First-principles data

At the PBEsol level, Au$_6$Cs$_4$S$_5$ [P31m] (uniaxial strain ∥ [0001]: +1.5%) shows a lowest optical phonon frequency at Γ (imaginary shown as negative) of 20.66 1/cm, a ⟨ε$_∞$⟩ of 4.575, a long-wavelength index of refraction (isotropic average) of 2.139 and a signed birefringence (n$_ε$ − n$_ω$) of -0.283.
According to PBEsol, a sheet of GeSc2Se2Te2 has a DOS within ~0.2 eV of E$_F$ of 0.288 states/eV per atom.
According to PBEsol, C$_3$Si$_2$ [R3m] (+1.5% equibiaxial strain in (0001)) has an effective mass of electrons of 0.41 m0.
At the r2SCAN level, C14 Mn$_2$Ti (-2.4% equibiaxial strain in (0001)) shows a DOS within ~0.4 eV of E$_F$ of 0.663 states/eV per atom, a spin polarisation of the electronic states near the Fermi level of -16.56 %, a maximum spin magnetic moment on a single atom of 3.288 μB, a strain energy per atom of 11.42 meV/atom and a mean in-plane stress σ$_∥$ (positive = tensile) of -5.601 GPa.
According to PBE, In$_3$Co$_{20}$B$_6$ [Fm$\bar{3}$m] has a magnetic moment per atom of 0.66 μB per atom.
At the PBEsol level, ordered Mg$_{0.25}$Zn$_{0.75}$O [Cm] (biaxially strained by +4.5% in the (001) plane, cell otherwise fixed) shows an effective mass of electrons of 0.17 m0.
According to PBEsol, ZrTa2C3 [C2/m] (+0.75% biaxial strain in the (001) plane) has a d$_{max}$ from Ta to its first coordination shell of 2.271 Å and an out-of-plane strain normal to (001) of -0.512 %.
At the SCAN level, rhombohedral perovskite NbKO$_3$ (+2% equibiaxial strain in (0001)) shows a computed band-gap energy of 2.91 eV.
At the SevenNet-0 (machine-learned potential) level, Ba2ZrTiO6 [Fm-3m] shows a mean atomic volume of 14.2 Å³ per atom.
According to PBE, ordered PbZr$_{0.5}$Ti$_{0.5}$O$_3$ [Pmm2] has a mean atomic volume of 14.3 Å³ per atom.
According to PBE+U, TiSiO$_4$ [Cmmm] has an effective mass of electrons of 0.92 m0.
According to SevenNet-0 (machine-learned potential), GeTe [P6$_3$/mmc] has a total energy with respect to the NaCl-type structure of 41.14 meV/atom.